MnFe2Si [Fm-3m] | r2SCAN | net magnetic moment μ 0.75 μB/atom [measured: saturation moment per atom 0.44 μB (L2_1)]
NaPVO4 [I-4], at the lattice parameters of NaBVO4 | OFR2 | net magnetic moment μ 0.43 μB/atom
HfRuFeAl intermetallic [F-43m] | r2SCAN | net magnetic moment μ 0.23 μB/atom
ScFeAu4 intermetallic [P4/mmm] | PBEsol+SOC | net magnetic moment μ 0.52 μB/atom
Eu3Sn2Se2Te3 [R3m] | HISS | net magnetic moment μ 2.10 μB/atom
Na2MnSnI6 [R3] | PBEsol | net magnetic moment μ 0.50 μB/atom
Fe2Ni3Pt [P4/mmm] | HSEsol (remark: doubtful: it relaxed to a cell whose proportions differ from the given one's by over 8%) | net magnetic moment μ 1.60 μB/atom
WCo2 [Fd-3m], on the lattice of TaCo2 | HSE06 | net magnetic moment μ 1.49 μB/atom